Calculated properties

According to harmonic transition-state theory on r²SCAN+rVV10//rev-vdW-DF2, the reaction Rh(acac)(cod)* + O* → Rh(cyclo[CH2CH2CHCHCH2CHCHCH])(acac)* + OH* on Rh(211) (acac: acetylacetonate, cod: 1,5-cyclooctadiene) (remark: the same calculation in rev-vdW-DF2 missed its lab check on barriers; the slab's lower magnetic state isn't used; further bonds break past the saddle) has a log10 of the forward rate constant in s⁻¹ (200 °C, per site at unit coverages) of 0.3, a log10 of the forward rate constant in s⁻¹ (300 °C, per site at unit coverages) of 2.5, a log10 of the forward rate constant in s⁻¹ (400 °C, per site at unit coverages) of 4.1 and a log10 of the backward rate constant in s⁻¹ (300 °C, per site at unit coverages) of -13.0.